First-principles data

With r2SCAN+D4, we obtain for In2Te4S [C2/m] (remark: doubtful: it includes the strain energy of another functional's geometry) an energy of mixing from In2Te5 and In2S5 in the C2/m structure of 110.8 meV/atom.